Calculations on CaTi2O4-type magnesium chromite with RPBE yield an enthalpy of formation of -1.98 eV/atom. When MgCr2O4 (spinel, Fd-3m) is measured, the formation enthalpy is -1777.8 kJ/mol (298 K). With PBE+D3, we obtain for ZrIrSn (space group P-62c, hexagonal) an enthalpy of formation of -0.78 eV/atom.